formula	symmetry	theory	result
CaTl$_{2}$NaCl$_{5}$	Cmc2$_{1}$, orthorhombic	r2SCAN+rVV10	magnitude of C$_{Q}$(Ca) 1.27 MHz; maximum calcium nuclear quadrupole resonance (NQR) frequency 0.270 MHz
ZrHg$_{3}$S$_{2}$Cl$_{6}$	P$\bar{3}$m1, trigonal	r2SCAN+rVV10	m*$_{DOS}$ (electrons) 2.7 m_e; N$_{C}$ (300 K) 1.1e+20 per cm³; energy offset of the second conduction band from the first 0.47 eV; hole eff. mass 1.7 m_e; valence-band density-of-states effective mass 4.1 m_e; hole effective density of states (Nv) at 300 K 2.1e+20 per cm³
ScSe$_{3}$O$_{9}$	Cc, monoclinic	DFT (r2SCAN)	atomic volume 15 Å³/atom
Cs4PbU3S12	Im-3m	r2SCAN shifted to the HSE06 gap+SOC	RI (long-wavelength limit) 3.20; high-frequency dielectric constant ε$_{∞}$ 10.3; index of refraction n for 589 nm light 2.85; direct absorption onset at α = 1 μm⁻¹ 0.96 eV; theoretical absorption edge offset above E$_{g}$ 0.01 eV; direct absorption onset at α = 10 μm⁻¹ 1.08 eV